Al1 O14 P4 V1 (P-1, triclinic) | r2SCAN+rVV10 | ΔH_f -2.53 eV atom⁻¹
Ag1 Bi2 O10 Ta1 Te2 (P-1, triclinic) | hybrid DFT (HSE06) | theoretical VBM–CBM gap 3.73 eV
Na2 O15 P3 Sb1 Ti2 (P-1, triclinic) | DFT (r2SCAN) | ΔH_f -2.53 eV atom⁻¹
Ag2 Au3 K1 (P6/mmm, hexagonal) | DFT (r2SCAN) | shear modulus 28 GPa | modulus of elasticity in tension 76 GPa